crystal; system; theory; remark; thermodynamic transition level ε(+1/0) relative to the valence band maximum of amorphous Al2O3 [eV]
O vacancy with 2 added H atoms near the amorphous Al2O3/amorphous SiO2 interface; 1.7 Å into the amorphous SiO2 from interface 1; DFT-HSE06; "one site in one model; a metastable level; this method missed its lab check"; 1.91